MACE-MPA-0 (machine-learned potential) run on cobalt(110) (space group Fm-3m), t_film = 6.1 Å finished: γ_surf = 2.62 J m⁻²; vs experiment: Co (Fm-3m): mean surface energy = 1.95 J/m² (solid-vapour, near melting point)
DFT (r2SCAN) run on Cu4Rh2TiAl5 (space group I4/mmm) finished: atomic volume = 13.2 Å^3/atom
GAM run on Zr2TiIn (space group P4/mmm), Nb_Zr, 1-in-16 replacement finished: ΔE_sub = 0.43 eV
hybrid DFT (HSE06) run on Y2LuAlO6 (space group R-3) finished: calculated max. energy gap near EF = 5.840 eV, calculated energy separation between the highest filled and lowest empty states = 5.840 eV